DFT results

Calculations on SrRh₂Bi₂ (P4/nmm) with r²SCAN (remark: the magnetic order is undecided) yield a site magnetic moment (max.) of 0.33 μ_B, a μ_0M_s of 0.00 T, a modulus of the electron spin polarization P(EF) of 0.00 % and an energy change from FM to the most stable non-FM ordering of -1 meV per magnetic atom.
With r²SCAN, we obtain for Ni₂CrWO₈ (Pmma) a mean atomic volume of 12.0 Å³ per atom.
Calculations on LiMg₆N₄ (P4̄3m) with PBEsol yield a volumetric mass density of 2.58 g/cc, a decomposition energy (negative if stable) of 347 meV per atom and a Fermi-level density of states of 0.16 per eV per atom.
With r²SCAN, we obtain for CaMg₃O₄ (Pm3̄m) a mean atomic volume of 10.7 Å³ per atom.